First-principles data

ωB97X-D3(BJ) predicts that gaseous BCl2(hfac) (name: dichloro(hexafluoroacetylacetonato)borane) has a minimum center–ligand bond length r(B–Cl) of 1.790 Å, a longest center-to-ligand B–Cl distance of 1.813 Å, a B(center)–O(ligand) distance of 1.525 Å, a Cl–B–Cl angle of 116 degrees, a narrowest Cl–B–O angle of 107 degrees and a largest Cl–B–O bond angle of 109 degrees.